a-HfO2 slab with 6.7 surface OH per nm², reaction O-H* + Y(MeCp)3 → O-Y(MeCp)2* + MeCpH (Y(MeCp)3 = tris(methylcyclopentadienyl)yttrium), in-plane cell area 1.19 nm², pressure of the gas 10 Pa
functional: transition-state theory on rev-vdW-DF2//r2SCAN+rVV10
remark: this method missed its lab check on sticking probabilities; a lower path may exist; crowded by its periodic images; one patch of a glass that a learned potential made
log10 of the net rate per site in s⁻¹, ignoring competing reactions (150 °C): 4.2
log10 of the net rate per site in s⁻¹, ignoring competing reactions (250 °C): 4.1
log10 of the net rate per site in s⁻¹, ignoring competing reactions (350 °C): 3.7
log10 of the net rate per site in s⁻¹, ignoring competing reactions (450 °C): 2.9

SiOCH, modeled as methylated amorphous SiO2 with 2.8 Si-CH3 and 1.4 OH per nm², reaction [C9H17N2]* + Ru(tmm)(CO)3 → [C9H17N2]Ru(tmm)(CO)2* + CO (Ru(tmm)(CO)3 = tricarbonyl(trimethylenemethane)ruthenium) at a full inhibitor layer of 1,3-diisopropylimidazol-2-ylidene (bound by IiPr + H* → C9H17N2*; 0.7 per nm²), in-plane cell area 1.45 nm², pressure of the gas 10 Pa
functional: transition-state theory on HSE06-D3(BJ)//r2SCAN+rVV10
remark: not checked against measurements; a higher saddle may lie on the way; a product has no bond to the surface, and might desorb; an upper limit; assumes that the by-product leaves freely; from a constrained structure, not a true saddle; one patch of a glass that a learned potential made; the final products' energy is unknown; the slab may have a lower form; with estimated vibrations
log10 of the net rate per site in s⁻¹, ignoring competing reactions (150 °C): -26.3
log10 of the net rate per site in s⁻¹, ignoring competing reactions (250 °C): -21.4
log10 of the net rate per site in s⁻¹, ignoring competing reactions (350 °C): -18.1

TiN (100), bare, reaction Ru(EtCp)2 → C14H17Ru* + H* (by C-H scission, on the surface's metal atoms; Ru(EtCp)2 = bis(ethylcyclopentadienyl)ruthenium) at a full inhibitor layer of benzaldehyde (bound by benzaldehyde → benzaldehyde*; 2.2 per nm²), in-plane cell area 1.78 nm², pressure of the gas 10 Pa
functional: transition-state theory on rev-vdW-DF2//r2SCAN+rVV10
remark: not checked against measurements; assumes that the H is carried off; from a constrained structure, not a true saddle; its electronic state is in doubt; other bonds change too; with estimated vibrations
log10 of the net rate per site in s⁻¹, ignoring competing reactions (150 °C): -11.5
log10 of the net rate per site in s⁻¹, ignoring competing reactions (250 °C): -9.5
log10 of the net rate per site in s⁻¹, ignoring competing reactions (350 °C): -8.1

bare Mo(110), reaction [C8H18O3P]* + Mo(CO)6 → [C8H18O3P]Mo(CO)5* + CO at a full inhibitor layer of octylphosphonic acid (bound by OctPO3H2 → PC8H18O3* + ½ H2; 5.9 per nm²), less one molecule per cell,, 1.54 nm² cell, gas at 10 Pa
functional: transition-state theory on r2SCAN+rVV10
remark: not checked against measurements; from a constrained structure, not a true saddle; the final products' energy is unknown; the reference layer relaxed to a lower form; with estimated vibrations
log10 of the net rate per site in s⁻¹, ignoring competing reactions (150 °C): -64.4
log10 of the net rate per site in s⁻¹, ignoring competing reactions (250 °C): -52.8
log10 of the net rate per site in s⁻¹, ignoring competing reactions (350 °C): -44.9

amorphous Ta2O5 at a coverage of 4.7 OH/nm² after conversion of one O-H* site to O-Mo(NᵗBu)₂(NMe₂)* by Mo(NᵗBu)₂(NMe₂)₂ with release of HNMe₂, reaction Mo(NtBu)2(NMe2)* + H2 → MoH(NtBu)2* + HNMe2, in-plane cell area 1.27 nm², pressure of the gas 10 Pa
functional: transition-state theory on r2SCAN+rVV10
remark: not checked against measurements; one patch of a glass that a learned potential made; the reference surface relaxed to a lower form; the slab has a lower form
log10 of the net rate per site in s⁻¹, ignoring competing reactions (150 °C): -10.7
log10 of the net rate per site in s⁻¹, ignoring competing reactions (250 °C): -8.2
log10 of the net rate per site in s⁻¹, ignoring competing reactions (350 °C): -6.5
log10 of the net rate per site in s⁻¹, ignoring competing reactions (450 °C): -5.3

H-terminated Si(110) (one H per top-layer Si atom), reaction Si-H* + MoO2Cl2 → Si-Cl* + MoHO2Cl, in-plane cell area 1.25 nm², pressure of the gas 10 Pa
functional: transition-state theory on optB88-vdW//r2SCAN+rVV10
remark: r2SCAN+rVV10 missed its lab check on sticking probabilities
log10 of the net rate per site in s⁻¹, ignoring competing reactions (150 °C): -11.4

bare W(110), reaction WF6 → WF5* + F* at a full inhibitor layer of acetylacetone (enol) (bound by Hacac → C5H7O2* + ½ H2; 2.7 per nm²), less one molecule per cell,, 1.48 nm² cell, gas at 10 Pa
functional: transition-state theory on rev-vdW-DF2//r2SCAN+rVV10
remark: not checked against measurements; an unconfirmed saddle; with estimated vibrations
log10 of the net rate per site in s⁻¹, ignoring competing reactions (250 °C): 4.1
log10 of the net rate per site in s⁻¹, ignoring competing reactions (400 °C): 4.1
log10 of the net rate per site in s⁻¹, ignoring competing reactions (550 °C): 4.0

clean Cu(110) surface, reaction MoCl5 → MoCl4* + Cl* at a full inhibitor layer of (dimethylamino)trimethylsilane (bound by SiMe3(NMe2) → SiC5H14N* + ½ H2; 1.9 per nm²), in-plane cell area 1.08 nm², pressure of the gas 10 Pa
functional: transition-state theory on optB88-vdW//r2SCAN+rVV10
remark: not checked against measurements; an unconfirmed saddle; the inhibitors move aside, over an unknown barrier; the product can fall back, so it assumes a further step that takes 1 s; with estimated vibrations
log10 of the net rate per site in s⁻¹, ignoring competing reactions (250 °C): 2.4
log10 of the net rate per site in s⁻¹, ignoring competing reactions (400 °C): 2.0
log10 of the net rate per site in s⁻¹, ignoring competing reactions (550 °C): 1.8

F-terminated amorphous Al2O3 (7.2 F nm⁻²), reaction F* + Hf(MeCp)2Me(OMe) → Me* + Hf(MeCp)2F(OMe) (Hf(MeCp)2Me(OMe) = methoxo(methyl)bis(methylcyclopentadienyl)hafnium), in-plane cell area 2.22 nm², pressure of the gas 10 Pa
functional: transition-state theory on rev-vdW-DF2//r2SCAN+rVV10
remark: this method missed its lab check on sticking probabilities; a lower path may exist; an unconfirmed saddle; one patch of a glass that a learned potential made; other bonds change too; the slab has a lower form; with estimated vibrations
log10 of the net rate per site in s⁻¹, ignoring competing reactions (150 °C): -5.4
log10 of the net rate per site in s⁻¹, ignoring competing reactions (250 °C): -2.1
log10 of the net rate per site in s⁻¹, ignoring competing reactions (350 °C): -1.5
log10 of the net rate per site in s⁻¹, ignoring competing reactions (450 °C): -1.9

clean Ru(0001) surface, reaction C8H20NSi* → CH2* + C7H18NSi* at a full inhibitor layer of butyl(dimethylamino)dimethylsilane (bound by SiMe2(nBu)(NMe2) → SiC8H20N* + ½ H2; 1.9 per nm²), 1.57 nm² supercell
functional: transition-state theory on optB88-vdW//r2SCAN+rVV10
remark: r2SCAN+rVV10 missed its lab check on layers' densities and losses; faster ways of decomposing weren't searched; the product can fall back, so it assumes a further step that takes 1 s; the products may lie far above their lowest places; with estimated vibrations
log10 of the net rate per site in s⁻¹, ignoring competing reactions (150 °C): 2.5
log10 of the net rate per site in s⁻¹, ignoring competing reactions (250 °C): 1.9
log10 of the net rate per site in s⁻¹, ignoring competing reactions (350 °C): 1.4
log10 of the net rate per site in s⁻¹, ignoring competing reactions (450 °C): 1.1

amorphous Si3N4 with 4.3×10¹⁴ cm⁻² NH2 and 4.3×10¹⁴ cm⁻² NH, reaction N-H* + MoCp2H2 → N-MoH2(C5H5)* + CpH (MoCp2H2 = bis(cyclopentadienyl)dihydridomolybdenum) at a full inhibitor layer of acetic acid (bound by AcOH + NH2* → C2H3O2* + NH3; 4.3 per nm²), less one molecule per cell,, in-plane cell area 1.16 nm², pressure of the gas 10 Pa
functional: transition-state theory on optB88-vdW//r2SCAN+rVV10
remark: not checked against measurements; its edge-sharing tetrahedra may be unusually reactive; one patch of a glass that a learned potential made; the slab has a lower form; with estimated vibrations
log10 of the net rate per site in s⁻¹, ignoring competing reactions (150 °C): -29.9
log10 of the net rate per site in s⁻¹, ignoring competing reactions (250 °C): -24.5
log10 of the net rate per site in s⁻¹, ignoring competing reactions (350 °C): -20.8

clean Si0.5Ge0.5(100)-p(2×2) with buckled dimers, reaction Si3H8 → SiH2(SiH3)* + SiH3*, in-plane cell area 1.22 nm², pressure of the gas 10 Pa
functional: transition-state theory on rev-vdW-DF2//r2SCAN+rVV10
remark: this method missed its lab check on sticking probabilities; a higher saddle may lie on the way; a lower path may exist; an unconfirmed saddle; one random arrangement of the alloy; with estimated vibrations
log10 of the net rate per site in s⁻¹, ignoring competing reactions (150 °C): 2.9
log10 of the net rate per site in s⁻¹, ignoring competing reactions (250 °C): 2.1
log10 of the net rate per site in s⁻¹, ignoring competing reactions (350 °C): 1.5
log10 of the net rate per site in s⁻¹, ignoring competing reactions (450 °C): 0.3

clean Co(0001) surface, reaction Hf(NMe2)4 → Hf(NMe2)3* + NMe2* (Hf(NMe2)4 = tetrakis(dimethylamido)hafnium) at a full inhibitor layer of butylphosphonic acid (bound by BuPO3H2 → PC4H10O3* + ½ H2; 5.4 per nm²), in-plane cell area 1.47 nm², pressure of the gas 10 Pa
functional: transition-state theory on rev-vdW-DF2//r2SCAN+rVV10
remark: not checked against measurements; a surface atom is drawn up, over an unknown barrier; from a constrained structure, not a true saddle; the final products' energy is unknown; the top may be a constrained point on the way into the layer; with estimated vibrations
log10 of the net rate per site in s⁻¹, ignoring competing reactions (150 °C): -62.8
log10 of the net rate per site in s⁻¹, ignoring competing reactions (250 °C): -51.8
log10 of the net rate per site in s⁻¹, ignoring competing reactions (350 °C): -44.3